| Formula | System | Functional | Remark | Zn 2p3/2 XPS binding energy referred to the vacuum level of the surface before adsorption and calibrated to a single measured peak [eV] |
|---|---|---|---|---|
| hydroxylated (0001) slab of wurtzite ZnO (bridging OH: 5.6 nm⁻²) | surface Zn atom (bonded to 4 O; 1.2 Å below the adsorbate-free surface's top heavy atom; one of 3 alike) beside the adsorbed product of the step O-H* + WF6 → O-WF5* + HF, coverage 0.92 × 10¹⁴ cm⁻² | HSE06 ΔSCF on r2SCAN+rVV10 geometries | its lab check passed, but had no case like this; the slab has an unscreened polarization field; the slab's own field lowers the top's lines by roughly 0.2 eV against the substrate's; its calibration, in a metal, may not carry over; the product may have lower forms | 1024.69 |